DFT results

Task: estimate the PBEsol result for tetragonal ordered ZrTiGe₀.₅Si₀.₅ (space group P4mm) (biaxially strained by -1% in the (001) plane).
Answer: electronic density of states near the Fermi level (within about 0.2 eV) 0.838 states/eV per atom, energy difference ΔE with respect to the unstrained lattice 3.161 meV per atom and average in-plane stress (σ_xx + σ_yy)/2 (tensile > 0) -2.874 GPa

Q: What does BLYP give for monoclinic Zr₂NiGe (space group P2₁/m)?
A: The electronic density of states near the Fermi level (within about 0.2 eV) is 1.001 states/eV per atom.

Task: estimate the mTASK result for tetragonal Ag₂CuSbTe₄ (space group I4̄2m).
Answer: electronic density of states near the Fermi level (within about 0.2 eV) 0.255 states/eV per atom

Q: What does PBEsol give for LaPtZnAl2 (space group I4mm)?
A: The electronic density of states near the Fermi level (within about 0.2 eV) is 0.581 states/eV per atom, the shear modulus (VRH average) is 39.23 GPa, the Young's modulus (Voigt–Reuss–Hill average) is 103.8 GPa, the elastic modulus C11 is 148.6 GPa, the elastic modulus C12 is 57.80 GPa and the elastic modulus C13 is 81.69 GPa.

Q: What does PBEsol give for hexagonal LaIrZn (space group P6̄m2) (+2.4% axial strain along [11̄00] at fixed cross-section)?
A: The electronic density of states near the Fermi level (within about 0.2 eV) is 0.481 states/eV per atom, the average electron speed at the Fermi level is 4.190 10⁵ m/s, the energy difference ΔE with respect to the unstrained lattice is 5.406 meV per atom and the uniaxial stress σ (positive in tension) is 3.149 GPa.

Task: estimate the BLYP result for orthorhombic WPt₂ (space group Immm).
Answer: electronic density of states near the Fermi level (within about 0.2 eV) 0.621 states/eV per atom and average electron speed at the Fermi level 5.073 10⁵ m/s

Q: What does HSE06 give for orthorhombic WMoIrCo (space group Pmmm) (biaxially strained by +1.2% in the (001) plane)?
A: The electronic density of states near the Fermi level (within about 0.2 eV) is 0.369 states/eV per atom, the average electron speed at the Fermi level is 8.038 10⁵ m/s, the energy difference ΔE with respect to the unstrained lattice is 6.634 meV per atom and the average in-plane stress (σ_xx + σ_yy)/2 (tensile > 0) is 6.726 GPa.

Q: What does r2SCAN+SOC give for Cu3Au2Sn (space group C2/m) (-3% biaxial strain in the (010) plane)?
A: The electronic density of states near the Fermi level (within about 0.2 eV) is 0.303 states/eV per atom, the energy difference ΔE with respect to the unstrained lattice is 4.712 meV per atom and the average in-plane stress (σ_xx + σ_yy)/2 (tensile > 0) is -1.777 GPa.

Q: What does r2SCAN give for cubic Y₂ZnAl (space group Fm3̄m)?
A: The electronic density of states near the Fermi level (within about 0.2 eV) is 0.555 states/eV per atom, the average electron speed at the Fermi level is 4.145 10⁵ m/s, the isotropically averaged Drude plasma energy is 3.512 eV and the ⟨ρλ⟩ (orientational average) is 19.02 10⁻¹⁶ Ω m².

Q: What does HISS give for hexagonal La₂Ni₃Si (space group P6̄m2)?
A: The electronic density of states near the Fermi level (within about 0.2 eV) is 0.441 states/eV per atom.

Q: What does r2SCAN give for tetragonal YHfIr₂Al (space group I4̄m2)?
A: The electronic density of states near the Fermi level (within about 0.2 eV) is 0.649 states/eV per atom.

Task: estimate the r2SCAN result for hexagonal MoRh (space group P6̄m2) (keeping the RuRh lattice).
Answer: electronic density of states near the Fermi level (within about 0.2 eV) 0.825 states/eV per atom and average electron speed at the Fermi level 5.366 10⁵ m/s

Q: What does PBEsol give for L21 TaCo₂Ga (biaxially strained by -2.4% in the (001) plane)?
A: The electronic density of states near the Fermi level (within about 0.2 eV) is 0.646 states/eV per atom, the average electron speed at the Fermi level is 2.541 10⁵ m/s, the spin polarization near the Fermi level is 5.51 %, the largest single-site spin moment (m_max) is 0.809 μ_B, the energy difference ΔE with respect to the unstrained lattice is 9.697 meV per atom and the average in-plane stress (σ_xx + σ_yy)/2 (tensile > 0) is -2.873 GPa.

Q: What does PBEsol give for tetragonal BSi₂Sb (space group I4̄2d)?
A: The electronic density of states near the Fermi level (within about 0.2 eV) is 0.092 states/eV per atom, the shear modulus (VRH average) is 64.13 GPa, the Young's modulus (Voigt–Reuss–Hill average) is 157.6 GPa, the elastic modulus C11 is 168.3 GPa, the elastic modulus C12 is 59.41 GPa and the elastic modulus C13 is 66.20 GPa.

Q: What does HISS+SOC give for TiVNb6 (space group P4/mmm) (on the lattice of TiVMo6)?
A: The electronic density of states near the Fermi level (within about 0.2 eV) is 1.106 states/eV per atom.

Task: estimate the GFN1-xTB (tight binding) result for orthorhombic InB₄P₅ (space group Imm2) (remark: doubtful: it relaxed to a cell whose proportions differ from the given one's by over 8%).
Answer: electronic density of states near the Fermi level (within about 0.2 eV) 0.251 states/eV per atom